Calculated properties

lithium calcium aluminum hydride LiCaAlH6 [#149] / DFT (r2SCAN) / net moment 0.00 μB per atom